crystal  space group  system  functional  result
Sc2PSe  No. 59  +1.5% (001) biaxial strain  PET-OMat-S (machine-learned potential)  ΔE vs. the undeformed cell 4.660 meV/atom; mean in-plane stress σ∥ (positive = tensile) 2.463 GPa
PtCo2  No. 164  -1% (0001) biaxial strain  MEAM (force field)  ΔE vs. the undeformed cell 3.286 meV/atom; mean in-plane stress σ∥ (positive = tensile) -4.240 GPa
PtPdV6Si4  Pm  -3% uniaxial strain along [010], other dimensions held  PET-OMat-S (machine-learned potential)  ΔE vs. the undeformed cell 10.77 meV/atom; uniaxial tensile stress (negative in compression) -8.450 GPa
Pd4Zr2HfAs4  No. 6  ε_[001] = +1.5%, uniaxial  DFT (PBEsol)  ΔE vs. the undeformed cell 2.166 meV/atom; uniaxial tensile stress (negative in compression) 2.642 GPa
Zn2Cd5Se2Te5  No. 160  ε_[0001] = +0.8%, uniaxial  DFT (PBEsol)  ΔE vs. the undeformed cell 0.310 meV/atom; uniaxial tensile stress (negative in compression) 0.484 GPa
CuLi2SbS4  No. 7  +2% biaxial (001) strain at constant perpendicular cell length  CHGNet 0.3.0 (machine-learned potential)  ΔE vs. the undeformed cell 3.358 meV/atom; mean in-plane stress σ∥ (positive = tensile) 1.132 GPa
ordered Mg0.75Zn0.25O  No. 47  +2% (100) biaxial strain  DFT-LDA  ΔE vs. the undeformed cell 8.694 meV/atom; mean in-plane stress σ∥ (positive = tensile) 7.291 GPa
6H-zinc sulfide  -  +2% (10-10) biaxial strain  r2SCAN meta-GGA  ΔE vs. the undeformed cell 6.542 meV/atom; mean in-plane stress σ∥ (positive = tensile) 2.786 GPa
ZnAl2O4 spinel  Fd-3m  +2.4% biaxial strain in the (111) plane  rigid-ion Morse (force field)  ΔE vs. the undeformed cell 14.09 meV/atom; mean in-plane stress σ∥ (positive = tensile) 9.789 GPa
Al2Cr3NbC2  No. 156  -3% (0001) biaxial strain  HISS  ΔE vs. the undeformed cell 30.27 meV/atom; mean in-plane stress σ∥ (positive = tensile) -14.60 GPa
SnSi4Ge4C  Cm  +2.25% biaxial strain in the (100) plane  r2SCAN+SOC  ΔE vs. the undeformed cell 11.64 meV/atom; mean in-plane stress σ∥ (positive = tensile) 4.031 GPa
Al3Ru2  No. 139  ε_[100] = -0.75%, uniaxial  SevenNet-l3i5 (machine-learned potential)  ΔE vs. the undeformed cell 0.204 meV/atom; uniaxial tensile stress (negative in compression) -0.626 GPa
pyrochlore-type indium disilicate  -  +2% biaxial (001) strain at constant perpendicular cell length  GAM  ΔE vs. the undeformed cell 11.19 meV/atom; mean in-plane stress σ∥ (positive = tensile) 9.420 GPa
CrTi2N3  No. 139  -1.5% (001) biaxial strain  MACE-MPA-0 (machine-learned potential)  ΔE vs. the undeformed cell 8.595 meV/atom; mean in-plane stress σ∥ (positive = tensile) -10.64 GPa
CuAuK2Se2  No. 12  +1.5% (010) biaxial strain  DFT (PBEsol)  ΔE vs. the undeformed cell 2.188 meV/atom; mean in-plane stress σ∥ (positive = tensile) 0.793 GPa
zirconium silicon telluride (ZrSiTe)  -  2D sheet, +2% uniaxial strain along the shortest lattice vector  CHGNet 0.3.0 (machine-learned potential)  ΔE vs. the undeformed cell 3.811 meV/atom; uniaxial stress (tension positive) 2.207 N/m